{"formula": "Pt2RhIn", "sg": "P4/mmm", "xc": "DFT-r2SCAN", "shear elastic modulus [GPa]": 78.4, "Young modulus [GPa]": 210, "Poisson's ratio": 0.34, "mass per unit volume [g/cc]": 16, "bulk modulus B [GPa]": 218, "universal anisotropy factor AU": 0.66}
{"formula": "Zn₃Mg₃Ca", "sg": "P6₃/m", "xc": "DFT-r2SCAN", "shear elastic modulus [GPa]": 15.5, "Young modulus [GPa]": 41.4, "Poisson's ratio": 0.33, "mass per unit volume [g/cc]": 3.58, "bulk modulus B [GPa]": 37.9, "universal anisotropy factor AU": 2.3}